Relaxed structures from a DFT study of interstitial Fe near the interface of Si4O5N2 on Si(001)

They can include metastable forms and reference structures, such as a clean host or a free molecule. Learned potentials proposed many of the starting structures, and made any amorphous part.

A periodic cell (FeH6N22O54Si154), relaxed in r2SCAN:
237
Lattice="11.5491 0 0 0 11.5491 0 -0.5436 -0.5228 28.8671" pbc="T T T"
O 11.005 7.288 0.153
O 0.396 11.329 0.281
O 3.292 11.405 0.273
Si 10.304 11.412 0.495
Si 4.929 11.501 0.548
Si 2.207 3.551 0.631
Si 9.332 3.845 0.557
Si 5.221 3.836 0.813
Si 5.316 8.02 0.836
Si 9.527 7.431 0.963
O 6.504 6.979 1.133
Si 2.345 7.351 1.089
Si 1.847 11.321 1.09
O 4.022 7.045 1.222
Si 9.58 1.78 1.8
Si 9.557 9.551 1.937
Si 5.504 1.757 2.036
Si 1.704 5.385 2.116
Fe 5.432 5.722 2.1
Si 1.846 1.794 2.205
Si 9.344 5.512 2.217
Si 5.51 9.836 2.178
Si 1.837 9.331 2.273
Si 7.61 1.695 3.247
Si 5.521 3.935 3.234
Si 7.575 9.575 3.317
Si 11.365 1.842 3.4
Si 7.367 5.583 3.429
Si 3.62 5.485 3.538
Si 11.327 5.511 3.476
Si 11.367 9.419 3.467
Si 3.704 1.683 3.598
Si 3.714 9.458 3.637
Si 7.483 7.581 4.711
Si 11.384 11.412 4.747
Si 7.522 3.602 4.78
Si 11.35 7.482 4.805
Si 7.58 11.414 4.758
Si 11.359 3.655 4.888
Si 3.696 7.456 4.878
Si 3.669 3.6 4.988
Si 3.667 11.354 4.968
Si 9.406 7.518 6.135
Si 9.478 11.406 6.146
Si 9.438 3.663 6.22
Si 1.726 7.516 6.184
Si 5.634 7.52 6.194
Si 1.697 11.405 6.204
Si 5.664 11.382 6.184
Si 5.654 3.619 6.264
Si 1.698 3.661 6.285
Si 1.712 9.463 7.522
Si 5.614 9.456 7.544
Si 9.444 9.464 7.501
Si 1.723 1.731 7.608
Si 5.625 1.702 7.603
Si 9.457 1.733 7.572
Si 1.735 5.621 7.592
Si 5.642 5.594 7.571
Si 9.428 5.617 7.55
Si 3.675 1.72 8.921
Si 7.54 1.713 8.945
Si 3.691 5.617 8.925
Si 11.351 5.626 8.942
Si 3.646 9.478 8.866
Si 7.537 9.47 8.903
Si 11.359 9.472 8.896
Si 11.365 1.731 8.959
Si 7.537 5.609 8.953
Si -0.175 3.667 10.281
Si 3.682 3.653 10.255
Si 7.523 3.652 10.266
Si -0.173 7.583 10.279
Si 3.656 7.584 10.256
Si 7.532 7.567 10.279
Si -0.175 11.359 10.325
Si 3.652 11.357 10.29
Si 7.523 11.358 10.329
Si 1.767 3.641 11.63
Si 9.438 3.625 11.61
Si 5.598 3.669 11.621
Si 9.461 7.601 11.632
Si 5.582 7.651 11.608
Si 1.761 -0.189 11.697
Si 5.561 -0.176 11.665
Si 9.454 -0.175 11.691
Si 1.747 7.554 11.66
Si 9.48 5.6 12.833
Si 5.536 5.682 12.84
Si 5.56 1.747 13.015
Si 1.752 5.574 12.956
Si 1.743 1.744 13.061
Si 9.441 1.748 13.056
Si 1.802 9.451 13.091
Si 5.612 9.513 13.115
Si 9.445 9.483 13.086
Si 7.515 5.767 14.035
Si -0.218 5.431 14.245
Si 3.691 5.666 14.302
Si -0.187 1.705 14.443
Si 7.477 1.72 14.382
Si 3.671 1.808 14.437
Si -0.155 9.415 14.407
Si 3.712 9.456 14.534
Si 7.551 9.624 14.521
Si 7.324 3.855 15.285
Si -0.13 7.357 15.527
Si 7.524 7.544 15.584
Si 3.606 3.806 15.746
Si -0.185 -0.238 15.815
Si 3.736 -0.101 15.823
Si -0.27 3.612 15.838
Si 3.73 7.468 15.869
Si 7.618 -0.012 16.064
Si 9.059 3.861 16.751
Si 5.616 4.449 16.796
Si 9.48 7.087 16.772
Si 5.775 6.801 16.944
Si 1.681 6.882 16.928
Si 1.747 0.18 17.03
H 1.732 1.679 17.033
Si 1.696 4.375 17.064
Si 5.577 -0.033 17.323
N 9.273 5.433 17.411
Si 9.679 -0.032 17.478
O 8.295 2.766 17.786
O 1.372 7.862 18.221
O 5.357 10.121 18.223
O 6.031 3.965 18.346
N 5.646 1.352 18.444
N 9.765 7.641 18.412
O 10.237 1.13 18.53
O 6.273 6.99 18.502
O 9.477 10.243 18.465
Si 6.892 2.613 18.614
O 1.975 3.717 18.55
Si 9.686 6.013 18.945
Si 1.839 -0.043 19.366
O 11.121 5.446 19.447
Si 9.384 8.944 19.423
N 3.554 -0.092 19.631
O 3.41 8.679 19.575
Si 4.423 9.951 19.567
Si 1.8 8.387 19.684
Si 4.532 1.332 19.806
Si 7.123 7.08 19.883
Si 10.858 1.335 20.036
N 1.036 1.498 19.955
Si 1.912 3.05 20.031
N 7.792 8.682 20.01
O 7.389 2.351 20.123
N 8.467 5.938 20.12
N 1.176 10.002 20.054
N 3.474 2.542 20.575
O 1.347 7.111 20.668
O 7.548 -0.272 20.791
Si 0.432 5.714 20.804
O 10.366 9.037 20.767
O 5.411 9.72 20.826
O 10.591 0.007 20.91
O 10.135 2.519 20.887
H 6.13 6.855 20.932
O 1.309 4.306 20.971
Si 7.019 9.77 21.066
Si 7.038 1.209 21.243
Si -0.11 10.21 21.183
N 5.358 1.181 21.363
Si 8.999 5.673 21.727
N 10.734 5.904 22.007
H 2.895 0.551 22.104
Si 3.868 1.646 22.084
O 8.615 4.182 22.224
Si 9.245 2.698 22.257
O 7.995 1.672 22.461
O 8.096 6.733 22.556
O 7.349 9.319 22.601
O 0.543 10.41 22.668
O 5.65 7.503 23.349
Si 7.243 7.868 23.32
O 10.176 2.48 23.552
O 3.918 2.107 23.651
H 1.223 4.752 23.693
Si 10.957 6.214 23.688
O 10.8 7.798 24.049
Si 1.009 10.932 24.16
H 7.107 4.438 24.28
N 0.862 5.513 24.254
O 3.232 8.162 24.317
O 2.516 -0.023 24.386
O 9.655 5.582 24.439
O 0.053 0.594 24.625
Si 4.713 7.586 24.666
Si 3.585 1.088 24.919
Si 10.478 1.704 24.932
N 7.839 7.797 24.927
N 7.124 5.002 25.119
N 0.878 9.528 25.122
O 4.614 6.095 25.337
Si 8.399 6.131 25.307
Si 10.909 8.791 25.335
O 4.945 0.334 25.377
O 9.789 9.948 25.434
Si 2.197 8.543 25.528
O 9.198 0.956 25.588
N 5.378 8.692 25.803
Si 1.355 5.583 25.905
O 10.973 2.819 25.977
N 7.274 10.6 26.047
Si 5.747 5.2 26.108
Si 7.058 8.87 26.052
O 3.058 1.97 26.175
O 1.809 7.109 26.172
Si 8.905 11.052 26.242
O 2.491 4.494 26.27
Si 5.93 -0.011 26.638
N 5.105 3.733 26.737
O 10.899 7.938 26.706
O 2.947 9.401 26.663
N 8.893 6.182 26.929
Si 3.412 3.362 26.97
N 0.036 5.273 26.975
Si 4.455 9.17 27.156
Si -0.356 3.638 27.343
O 6.401 1.366 27.357
O 6.317 6.038 27.382
Si 10.489 6.526 27.407
O 7.428 8.386 27.568
O 9.235 -0.499 27.831
N 5.075 10.623 27.845
Si 6.091 2.87 27.919
Si 7.645 6.792 27.963
O 0.785 2.818 28.139
O 4.422 7.952 28.204
O 7.528 3.442 28.383
O 9.992 3.648 28.397
H 1.583 6.995 28.513
N 3.208 3.224 28.715

A periodic cell (FeH6N22O54Si154, charge -2, net moment 2 μB), relaxed in r2SCAN:
237
Lattice="11.5491 0 0 0 11.5491 0 -0.5436 -0.5228 28.8671" pbc="T T T"
O 11.025 7.32 0.134
O 0.409 11.327 0.273
O 3.297 11.362 0.267
Si 10.315 11.403 0.501
Si 2.231 3.546 0.635
Si 9.304 3.855 0.566
O 6.662 7.23 0.643
Si 4.936 11.487 0.558
Si 5.259 3.727 0.747
Si 5.316 8.138 0.72
Si 9.562 7.446 0.96
Si 2.43 7.349 1.09
Si 1.858 11.309 1.094
O 4.115 7.1 1.184
Si 9.581 1.782 1.797
Fe 5.785 5.788 1.807
Si 5.513 1.738 1.993
Si 9.6 9.55 1.959
Si 1.811 5.384 2.135
Si 1.868 1.786 2.203
Si 9.41 5.53 2.233
Si 5.557 9.823 2.188
Si 1.868 9.319 2.276
Si 5.589 4.064 3.12
Si 7.607 1.715 3.234
Si 7.621 9.579 3.334
Si 11.383 1.84 3.395
Si 11.407 5.499 3.477
Si 7.493 5.631 3.532
Si 11.408 9.412 3.485
Si 3.74 1.712 3.585
Si 3.697 5.483 3.59
Si 3.748 9.462 3.636
Si 7.553 3.609 4.788
Si 11.397 7.472 4.82
Si 7.567 7.615 4.771
Si 7.607 11.435 4.76
Si 11.416 11.411 4.756
Si 11.393 3.644 4.902
Si 3.743 7.463 4.884
Si 3.679 3.609 4.998
Si 3.695 11.372 4.955
Si 5.672 3.622 6.249
Si 9.46 3.647 6.231
Si 1.775 7.508 6.194
Si 5.679 7.525 6.207
Si 9.471 7.533 6.179
Si 1.732 11.4 6.212
Si 5.686 11.386 6.185
Si 9.507 11.405 6.155
Si 1.729 3.626 6.308
Si 1.742 9.456 7.53
Si 9.49 9.476 7.528
Si 1.739 1.71 7.635
Si 5.646 1.709 7.6
Si 9.49 1.727 7.588
Si 1.761 5.603 7.595
Si 5.667 5.587 7.568
Si 9.461 5.606 7.559
Si 5.642 9.462 7.55
Si 3.7 1.713 8.933
Si 7.56 1.71 8.947
Si 3.716 5.609 8.93
Si -0.152 9.48 8.922
Si 3.675 9.475 8.878
Si 7.565 9.471 8.911
Si -0.164 1.713 8.986
Si -0.169 5.618 8.954
Si 7.561 5.605 8.956
Si 3.699 3.647 10.265
Si 7.539 3.647 10.272
Si -0.153 3.661 10.295
Si -0.152 7.577 10.289
Si 3.675 7.575 10.264
Si 7.55 7.563 10.284
Si 3.672 11.352 10.305
Si 7.54 11.357 10.339
Si -0.155 11.354 10.36
Si 1.786 3.635 11.642
Si 9.453 3.62 11.617
Si 5.614 3.664 11.628
Si 5.599 7.646 11.613
Si 9.477 7.599 11.636
Si 1.783 -0.191 11.717
Si 5.578 -0.182 11.677
Si 9.466 -0.18 11.708
Si 1.766 7.55 11.665
Si 9.489 5.598 12.838
Si 5.546 5.677 12.846
Si 5.568 1.743 13.025
Si 1.762 5.572 12.964
Si 1.757 1.742 13.079
Si 9.447 1.745 13.07
Si 1.813 9.444 13.1
Si 5.621 9.506 13.125
Si 9.451 9.476 13.101
Si 7.523 5.761 14.046
Si -0.208 5.433 14.256
Si 3.7 5.663 14.314
Si 7.481 1.717 14.397
Si -0.146 9.411 14.421
Si -0.181 1.705 14.457
Si 3.685 1.805 14.455
Si 3.716 9.45 14.546
Si 7.556 9.614 14.538
Si 7.32 3.853 15.298
Si -0.131 7.354 15.544
Si 7.519 7.533 15.596
Si -0.192 -0.24 15.826
Si 3.736 -0.109 15.835
Si -0.269 3.614 15.845
Si 3.608 3.802 15.76
Si 3.727 7.464 15.881
Si 7.616 -0.024 16.073
Si 9.058 3.857 16.759
Si 5.615 4.447 16.808
Si 9.474 7.083 16.78
Si 1.68 6.873 16.937
Si 1.742 0.18 17.037
Si 5.769 6.792 16.952
H 1.726 1.678 17.062
Si 1.693 4.378 17.066
Si 5.575 -0.047 17.332
N 9.264 5.428 17.427
Si 9.67 -0.033 17.483
O 8.292 2.766 17.804
O 1.371 7.848 18.24
O 5.352 10.115 18.252
O 6.025 3.958 18.364
N 9.748 7.636 18.427
O 10.223 1.132 18.543
N 5.639 1.344 18.452
O 6.261 6.988 18.516
O 9.466 10.245 18.481
Si 6.887 2.606 18.622
O 1.958 3.719 18.561
Si 9.667 6.009 18.958
Si 1.826 -0.047 19.369
Si 9.366 8.942 19.43
O 11.099 5.441 19.469
N 3.541 -0.099 19.644
O 3.397 8.674 19.612
Si 4.414 9.945 19.591
Si 1.785 8.379 19.701
Si 4.522 1.327 19.806
Si 7.108 7.077 19.896
Si 10.84 1.336 20.047
N 1.02 1.496 19.969
Si 1.896 3.048 20.036
N 7.776 8.679 20.026
O 7.383 2.338 20.132
N 8.448 5.932 20.135
N 1.158 9.997 20.057
N 3.461 2.537 20.574
O 1.321 7.107 20.692
O 7.535 -0.281 20.812
Si 0.406 5.707 20.827
O 10.349 9.031 20.774
O 10.564 0.001 20.907
O 10.121 2.514 20.914
H 6.115 6.851 20.945
O 5.4 9.716 20.854
O 1.298 4.305 20.985
Si 7.01 9.76 21.094
Si -0.131 10.208 21.18
Si 7.024 1.201 21.252
N 5.344 1.178 21.365
Si 8.973 5.669 21.744
N 10.706 5.876 22.03
H 2.883 0.536 22.095
Si 3.849 1.637 22.08
O 8.586 4.177 22.243
Si 9.224 2.694 22.28
O 7.972 1.667 22.475
O 8.082 6.735 22.572
O 7.355 9.313 22.625
O 0.522 10.425 22.655
O 5.63 7.525 23.331
Si 7.23 7.863 23.355
O 3.887 2.104 23.64
O 10.137 2.479 23.583
H 1.321 4.933 23.664
Si 10.905 6.218 23.713
O 10.721 7.821 23.969
H 7.169 4.411 24.214
Si 0.969 10.928 24.158
N 0.823 5.554 24.287
O 3.179 8.132 24.282
O 2.475 -0.024 24.364
O 9.63 5.609 24.517
O 0.012 0.586 24.629
Si 4.669 7.569 24.637
Si 3.549 1.082 24.907
Si 10.441 1.693 24.962
N 7.79 7.774 24.97
N 7.104 4.961 25.057
N 0.816 9.502 25.08
O 4.565 6.043 25.218
Si 10.841 8.776 25.283
O 4.916 0.333 25.35
Si 8.337 6.11 25.391
O 9.748 9.951 25.395
Si 2.151 8.547 25.493
O 9.161 0.938 25.606
N 5.313 8.678 25.785
Si 1.32 5.607 25.941
O 10.951 2.796 26.007
Si 5.7 5.15 26.004
N 7.243 10.557 26.048
O 2.997 1.97 26.14
Si 6.992 8.825 26.103
O 1.805 7.133 26.21
Si 8.868 11.024 26.247
O 2.455 4.506 26.286
O 2.894 9.524 26.532
Si 5.922 -0.009 26.605
O 10.817 7.886 26.621
N 5.077 3.69 26.669
Si 3.385 3.35 26.955
N -0.02 5.279 26.969
N 8.775 6.171 27.023
Si 4.371 9.255 27.089
O 6.476 1.367 27.248
O 6.248 6.046 27.214
Si -0.379 3.644 27.36
Si 10.394 6.512 27.401
O 7.297 8.367 27.632
N 5.039 10.665 27.81
O 9.233 10.995 27.828
Si 6.094 2.84 27.856
Si 7.434 6.769 28.131
O 0.772 2.849 28.16
O 4.206 8.082 28.162
O 7.512 3.446 28.365
O 9.968 3.645 28.405
H 1.601 6.962 28.525
N 3.207 3.181 28.682

A periodic cell (FeH6N22O54Si154, charge -1, net moment 5 μB), relaxed in r2SCAN:
237
Lattice="11.5491 0 0 0 11.5491 0 -0.5436 -0.5228 28.8671" pbc="T T T"
O 11.033 7.316 0.135
O 0.41 11.337 0.275
O 3.297 11.396 0.271
Si 10.315 11.405 0.497
Si 2.222 3.552 0.629
Si 9.31 3.856 0.557
Si 4.929 11.505 0.556
Si 5.238 3.742 0.712
O 6.675 7.268 0.666
Si 5.327 8.175 0.736
Si 9.57 7.449 0.956
Si 2.457 7.353 1.103
Si 1.855 11.321 1.097
O 4.146 7.121 1.233
Si 9.584 1.786 1.789
Fe 5.843 5.814 1.759
Si 5.529 1.746 2.039
Si 9.606 9.552 1.953
Si 1.791 5.385 2.123
Si 1.867 1.8 2.202
Si 9.408 5.526 2.223
Si 5.567 9.865 2.202
Si 1.874 9.325 2.271
Si 5.491 4.082 3.026
Si 7.624 1.705 3.242
Si 7.635 9.58 3.335
Si 11.382 1.837 3.393
Si 11.396 5.502 3.474
Si 7.488 5.606 3.53
Si 11.412 9.412 3.48
Si 3.729 1.699 3.602
Si 3.626 5.439 3.626
Si 3.75 9.457 3.636
Si 7.562 3.606 4.795
Si 11.397 7.472 4.816
Si 7.563 7.608 4.766
Si 7.614 11.426 4.774
Si 11.418 11.408 4.754
Si 11.382 3.644 4.894
Si 3.754 7.453 4.888
Si 3.649 3.576 5.04
Si 3.702 11.354 4.971
Si 9.458 3.644 6.24
Si 1.775 7.501 6.189
Si 5.685 7.521 6.209
Si 9.47 7.528 6.175
Si 1.73 11.393 6.214
Si 5.693 11.376 6.192
Si 9.514 11.399 6.162
Si 1.7 3.615 6.329
Si 5.667 3.623 6.251
Si 1.742 9.447 7.529
Si 9.488 9.468 7.529
Si 1.736 1.696 7.646
Si 5.648 1.704 7.598
Si 9.486 1.719 7.593
Si 1.76 5.602 7.599
Si 5.666 5.588 7.568
Si 9.457 5.607 7.561
Si 5.642 9.456 7.556
Si 3.702 1.712 8.934
Si 3.715 5.606 8.933
Si -0.153 9.472 8.92
Si 3.673 9.47 8.878
Si 7.566 9.466 8.915
Si -0.168 1.71 8.993
Si 7.558 1.709 8.951
Si 7.558 5.602 8.958
Si 11.378 5.614 8.956
Si 3.7 3.646 10.268
Si 7.538 3.646 10.275
Si -0.153 3.658 10.299
Si -0.154 7.573 10.291
Si 3.673 7.573 10.267
Si 7.547 7.559 10.288
Si 3.673 11.348 10.303
Si 7.537 11.353 10.341
Si -0.16 11.347 10.359
Si 1.786 3.632 11.645
Si 9.452 3.618 11.62
Si 5.614 3.662 11.632
Si 5.596 7.643 11.616
Si 9.476 7.595 11.638
Si 1.781 -0.192 11.714
Si 5.576 -0.185 11.678
Si 9.463 -0.182 11.709
Si 1.763 7.546 11.667
Si 9.489 5.595 12.841
Si 5.545 5.675 12.849
Si 5.569 1.74 13.026
Si 1.762 5.569 12.967
Si 1.756 1.739 13.079
Si 9.447 1.742 13.07
Si 1.811 9.443 13.1
Si 5.621 9.504 13.126
Si 9.45 9.473 13.1
Si 7.522 5.76 14.046
Si -0.21 5.429 14.256
Si 3.699 5.66 14.315
Si 7.481 1.715 14.396
Si -0.148 9.409 14.419
Si -0.181 1.701 14.455
Si 3.683 1.801 14.454
Si 3.716 9.448 14.544
Si 7.556 9.613 14.536
Si 7.321 3.85 15.296
Si -0.131 7.352 15.541
Si 7.521 7.533 15.596
Si -0.19 -0.243 15.824
Si 3.736 -0.111 15.835
Si -0.271 3.609 15.845
Si 3.607 3.799 15.759
Si 3.728 7.462 15.879
Si 7.614 -0.024 16.073
Si 9.056 3.855 16.759
Si 5.614 4.445 16.806
Si 9.475 7.078 16.781
Si 1.679 6.873 16.937
Si 1.743 0.178 17.036
H 1.73 1.676 17.05
Si 5.769 6.793 16.953
Si 1.692 4.373 17.067
Si 5.574 -0.049 17.333
N 9.263 5.425 17.425
Si 9.67 -0.036 17.483
O 8.29 2.76 17.797
O 1.371 7.845 18.238
O 5.351 10.112 18.248
N 5.638 1.344 18.448
O 6.026 3.957 18.359
N 9.747 7.634 18.424
O 10.224 1.129 18.537
O 6.257 6.986 18.515
O 9.464 10.24 18.474
Si 6.886 2.604 18.619
O 1.957 3.717 18.56
Si 9.665 6.007 18.959
Si 1.825 -0.048 19.369
Si 9.364 8.939 19.428
O 11.098 5.439 19.466
N 3.541 -0.1 19.639
O 3.396 8.672 19.606
Si 4.412 9.944 19.588
Si 1.784 8.378 19.7
Si 4.52 1.326 19.803
Si 7.105 7.077 19.896
Si 10.839 1.335 20.043
N 1.019 1.494 19.965
Si 1.895 3.047 20.037
N 7.775 8.677 20.022
O 7.382 2.339 20.128
N 8.445 5.932 20.134
N 1.157 9.996 20.052
N 3.46 2.537 20.571
O 1.32 7.106 20.688
O 7.535 -0.281 20.806
Si 0.405 5.706 20.824
O 10.348 9.03 20.77
O 10.564 0 20.904
O 10.118 2.514 20.906
H 6.112 6.852 20.946
O 5.399 9.715 20.851
O 1.295 4.303 20.983
Si 7.009 9.761 21.089
Si 7.023 1.2 21.248
Si -0.133 10.207 21.176
N 5.343 1.177 21.361
Si 8.971 5.668 21.742
N 10.704 5.879 22.027
H 2.882 0.538 22.093
Si 3.849 1.637 22.076
O 8.585 4.177 22.242
Si 9.222 2.694 22.273
O 7.972 1.666 22.471
O 8.08 6.732 22.576
O 7.354 9.314 22.621
O 0.523 10.42 22.651
O 5.629 7.529 23.34
Si 7.23 7.866 23.351
O 3.89 2.104 23.637
O 10.14 2.479 23.574
H 1.317 4.933 23.662
Si 10.907 6.225 23.707
O 10.719 7.826 23.971
H 7.161 4.422 24.222
Si 0.971 10.926 24.15
N 0.828 5.566 24.281
O 3.183 8.141 24.292
O 2.48 -0.029 24.361
O 9.635 5.611 24.516
O 0.016 0.585 24.622
Si 4.671 7.579 24.645
Si 3.55 1.079 24.898
Si 10.448 1.695 24.951
N 7.791 7.779 24.968
N 7.109 4.967 25.07
N 0.818 9.506 25.081
O 4.571 6.056 25.24
Si 10.844 8.78 25.283
O 4.919 0.335 25.353
Si 8.345 6.118 25.383
O 9.749 9.953 25.399
Si 2.151 8.553 25.499
O 9.169 0.946 25.609
N 5.316 8.687 25.797
Si 1.323 5.614 25.933
O 10.966 2.8 25.991
Si 5.707 5.162 26.017
O 3.001 1.968 26.135
Si 6.998 8.834 26.1
N 7.247 10.565 26.05
O 1.809 7.137 26.217
Si 8.874 11.032 26.245
O 2.457 4.509 26.273
O 2.892 9.529 26.544
Si 5.926 -0.004 26.601
O 10.825 7.893 26.625
N 5.079 3.696 26.675
Si 3.381 3.351 26.934
N -0.013 5.281 26.968
N 8.784 6.181 27.018
Si 4.37 9.265 27.096
O 6.252 6.04 27.246
O 6.481 1.369 27.253
Si -0.378 3.645 27.345
Si 10.405 6.517 27.398
O 7.306 8.376 27.63
Si 6.101 2.842 27.844
N 5.039 10.682 27.818
O 9.233 11.002 27.829
Si 7.458 6.78 28.116
O 0.76 2.845 28.16
O 4.204 8.099 28.181
O 7.5 3.457 28.38
O 9.956 3.639 28.378
H 1.649 6.94 28.531
N 3.195 3.19 28.667

A periodic cell (FeH6N22O54Si154, charge -1, net moment 1 μB), relaxed in r2SCAN:
237
Lattice="11.5491 0 0 0 11.5491 0 -0.5436 -0.5228 28.8671" pbc="T T T"
O 10.926 7.261 0.135
O 0.392 11.344 0.312
O 3.295 11.387 0.293
Si 10.297 11.391 0.507
Si 9.292 3.819 0.564
Si 4.954 7.269 0.649
Si 4.933 11.317 0.618
Si 2.192 3.563 0.684
Si 5.28 3.449 0.784
O 6.507 6.559 0.794
Si 2.293 7.399 0.99
Si 9.479 7.408 0.969
Si 1.853 11.319 1.121
Fe 3.712 5.514 1.164
Si 9.55 1.772 1.812
Si 5.871 5.386 1.86
Si 9.562 9.537 1.949
Si 1.553 5.485 2.025
O 5.152 8.175 1.998
Si 5.475 1.582 2.088
Si 1.852 1.809 2.231
Si 9.338 5.499 2.244
Si 1.891 9.327 2.303
Si 5.456 9.737 2.307
Si 7.57 1.719 3.258
Si 7.593 9.62 3.342
Si 11.356 1.855 3.399
Si 3.603 5.619 3.391
Si 11.32 5.523 3.497
Si 11.393 9.425 3.461
Si 3.707 1.789 3.626
Si 7.436 5.556 3.57
Si 3.653 9.643 3.784
Si 7.496 7.622 4.734
Si 11.371 11.425 4.75
Si 7.514 3.59 4.806
Si 3.682 7.534 4.826
Si 11.349 7.505 4.819
Si 7.565 11.453 4.788
Si 11.365 3.663 4.897
Si 3.704 3.777 4.865
Si 3.62 -0.023 5.068
Si 1.763 3.703 6.226
Si 5.619 3.673 6.222
Si 9.421 3.665 6.216
Si 1.741 7.544 6.177
Si 5.611 7.56 6.173
Si 9.407 7.551 6.153
Si 5.649 11.429 6.216
Si 9.472 11.431 6.163
Si 1.647 -0.082 6.259
Si 5.64 5.633 7.549
Si 9.418 5.632 7.546
Si 1.704 9.489 7.524
Si 5.602 9.484 7.546
Si 9.44 9.491 7.519
Si 1.712 1.807 7.618
Si 5.615 1.766 7.597
Si 9.452 1.757 7.592
Si 1.738 5.642 7.574
Si 3.67 1.752 8.925
Si 3.691 5.639 8.915
Si 7.526 5.637 8.949
Si 11.352 5.641 8.93
Si 3.638 9.504 8.871
Si 7.525 9.498 8.909
Si 11.357 9.501 8.905
Si 7.525 1.755 8.951
Si 11.361 1.784 8.974
Si -0.174 -0.155 10.325
Si 3.649 -0.165 10.291
Si 7.511 -0.159 10.33
Si -0.185 3.705 10.302
Si 3.678 3.682 10.261
Si 7.517 3.686 10.277
Si -0.178 7.599 10.274
Si 3.652 7.603 10.255
Si 7.526 7.591 10.281
Si 1.765 3.664 11.64
Si 5.591 3.691 11.631
Si 9.428 3.654 11.626
Si 9.457 7.617 11.632
Si 5.576 7.668 11.612
Si 1.759 -0.166 11.701
Si 5.554 -0.156 11.672
Si 9.449 -0.148 11.688
Si 1.742 7.569 11.66
Si 9.474 5.625 12.849
Si 5.532 5.702 12.851
Si 5.555 1.765 13.024
Si 1.749 5.594 12.966
Si 1.741 1.763 13.069
Si 9.436 1.768 13.064
Si 1.798 9.468 13.091
Si 5.607 9.529 13.12
Si 9.443 9.504 13.084
Si 7.509 5.783 14.05
Si -0.219 5.445 14.257
Si 3.688 5.68 14.314
Si 7.472 1.731 14.391
Si 3.668 1.819 14.449
Si -0.159 9.427 14.411
Si -0.19 1.717 14.451
Si 3.707 9.466 14.539
Si 7.549 9.634 14.524
Si 7.32 3.865 15.294
Si -0.13 7.369 15.538
Si 7.522 7.558 15.598
Si -0.19 -0.228 15.824
Si 3.73 -0.094 15.833
Si -0.271 3.62 15.848
Si 3.604 3.817 15.757
Si 3.727 7.479 15.881
Si 7.613 -0.006 16.073
Si 9.056 3.863 16.758
Si 5.615 4.454 16.808
Si 9.479 7.091 16.781
Si 1.679 6.887 16.94
Si 1.742 0.176 17.044
Si 5.773 6.807 16.954
H 1.725 1.674 17.064
Si 1.697 4.376 17.081
Si 5.572 -0.034 17.333
N 9.273 5.435 17.415
Si 9.675 -0.033 17.493
O 8.293 2.769 17.798
O 1.371 7.863 18.236
O 5.357 10.117 18.233
O 6.029 3.962 18.359
N 9.769 7.636 18.423
N 5.641 1.35 18.457
O 6.273 6.986 18.513
O 9.475 10.237 18.475
O 10.232 1.121 18.557
Si 6.89 2.609 18.625
O 1.984 3.706 18.565
Si 9.69 6.007 18.95
Si 1.839 -0.055 19.382
O 11.126 5.438 19.449
Si 9.383 8.937 19.433
N 3.555 -0.103 19.643
O 3.413 8.669 19.588
Si 4.427 9.942 19.579
Si 1.803 8.378 19.701
Si 4.532 1.323 19.824
Si 7.126 7.067 19.893
N 1.038 1.486 19.97
Si 1.916 3.037 20.047
N 7.793 8.67 20.021
Si 10.86 1.321 20.059
O 7.389 2.336 20.132
N 8.47 5.921 20.122
N 1.18 9.99 20.076
N 3.473 2.525 20.602
O 1.35 7.097 20.678
O 7.553 -0.288 20.805
Si 0.431 5.701 20.813
O 10.366 9.024 20.776
O 5.416 9.709 20.836
O 10.601 -0.008 20.935
O 10.141 2.501 20.916
H 6.129 6.837 20.938
O 1.309 4.294 20.98
Si 7.024 9.754 21.084
Si -0.108 10.19 21.207
Si 7.04 1.193 21.253
N 5.361 1.162 21.376
Si 8.998 5.656 21.733
N 10.731 5.881 22.009
H 2.897 0.517 22.116
Si 3.871 1.612 22.11
O 8.613 4.164 22.23
Si 9.246 2.681 22.284
O 7.991 1.658 22.474
O 8.086 6.72 22.542
O 7.359 9.299 22.614
O 0.534 10.361 22.696
Si 7.24 7.844 23.332
O 5.64 7.513 23.35
O 10.162 2.457 23.585
O 3.93 2.046 23.683
H 1.176 4.678 23.719
Si 10.955 6.186 23.695
O 10.817 7.775 24.029
H 7.155 4.358 24.201
Si 0.993 10.886 24.193
N 0.849 5.466 24.263
O 3.221 8.139 24.34
O 2.493 -0.058 24.399
O 9.648 5.56 24.434
O 0.029 0.551 24.632
Si 4.697 7.533 24.67
N 7.834 7.735 24.932
Si 3.58 1.025 24.952
Si 10.453 1.655 24.96
N 7.12 4.926 25.034
O 4.583 5.997 25.232
N 0.877 9.488 25.165
Si 8.374 6.064 25.309
Si 10.902 8.744 25.339
O 4.908 0.218 25.398
O 9.787 9.905 25.428
O 9.167 0.893 25.582
Si 2.197 8.498 25.571
Si 1.333 5.531 25.921
N 5.363 8.576 25.861
O 10.954 2.75 26.018
Si 5.733 5.119 26.008
N 7.262 10.501 26.039
Si 7.047 8.778 26.078
O 3.069 1.916 26.207
O 1.795 7.052 26.176
Si 8.883 10.988 26.247
O 2.476 4.44 26.262
Si 5.917 -0.126 26.645
N 5.114 3.671 26.698
O 10.855 7.86 26.68
O 2.958 9.302 26.733
N 8.854 6.086 26.934
Si 3.42 3.332 26.97
N 0.014 5.22 26.986
O 6.474 1.274 27.241
O 6.299 6.052 27.198
Si 4.463 9.037 27.244
Si -0.364 3.587 27.378
Si 10.444 6.46 27.407
O 7.444 8.317 27.586
Si 6.101 2.747 27.843
O 9.23 11.001 27.833
N 5.093 10.521 27.888
Si 7.588 6.706 27.969
O 0.806 2.801 28.158
O 4.438 7.86 28.325
O 7.505 3.387 28.352
O 9.974 3.592 28.419
H 1.287 7.252 28.508
N 3.214 3.219 28.727
